Calculated properties

* (111)A-oriented GaAs with a clean 2×2 surface, neutral C atom on As's site, A = 1.66 nm² per surface cell: rev-vdW-DF2//r2SCAN+rVV10 (remark: r2SCAN+rVV10 missed its lab check; a carrier lies partly on the slab's underside) segregation energy from the sixth atomic layer to the second atomic layer (a fourfold site) (negative if favourable) 0.07 eV, segregation energy from the sixth atomic layer to the second atomic layer (a threefold site) (negative if favourable) 0.69 eV, segregation energy from layer 6 to layer 4, negative if favorable 0.15 eV